compound  case  method  remark  result
B atom at the [11̄00]-axis symmetric tilt grain boundary on the (112̄3) plane of hcp Ru  A = 0.83 nm² per solute  r2SCAN  not checked against measurements; the host has moments that may be an artifact  free-surface segregation energy from an interstitial site in bulk Ru (negative if bound), solute left where the cleavage finds it -1.98 eV
carbon at the coincidence-lattice interface of ruthenium (0001) with the nitrogen-terminated (111) face of TiN  1.01 nm² of interface per solute atom, surface cell ratio 16:13, relative rotation 13.9°, residual TiN strain 0.3% / 0.3%  r2SCAN  not checked against measurements; an idealized interface, with no sites tried inside the TiN  ΔEFS of an interstitial solute, bulk Ru site to Ru fracture surface (negative if bound) -1.73 eV
O at the coincidence boundary between Ru (0001) and WC-prototype TaN (0001) terminated by N  1.01 nm² of interface per solute atom, surface cell ratio 16:13, relative rotation 13.9°, residual TaN strain 2.2% / 2.2%  r2SCAN  not checked against measurements; an idealized interface, with no sites tried inside the TaN; the fracture surfaces are metastable  ΔEFS of an interstitial solute, bulk Ru site to Ru fracture surface (negative if bound) -4.26 eV